Calculated properties

Compound & Symmetry & Case & Method & VBM depth below vacuum [eV] \\
\hline
LaTa$_{3}$O$_{9}$ & C2/m & (001) surface, outermost layer La$_{2}$O$_{3}$, subsurface 6 O, from the bulk band edges & hybrid DFT (HSE06) & 5.4 \\
elpasolite Cs$_{2}$KFeF$_{6}$ & - & (100) surface, outermost layer KFeF$_{4}$, subsurface F, from the bulk band edges & hybrid DFT (HSE06) & 8.0 \\
Hg$_{2}$ZnS$_{3}$ & Cmc2$_{1}$ & (100) surface, outermost layer HgS, subsurface ZnS, from the bulk band edges & DFT (r2SCAN) & 5.9 \\
Cs(C$_{2}$HO$_{4}$)(C$_{2}$H$_{2}$O$_{4}$)·2H$_{2}$O & P$\bar{1}$ & (100) surface, outermost layer CsH (out of CsH$_{2}$), subsurface O, from the bulk band edges & hybrid DFT (HSE06) & 7.3 \\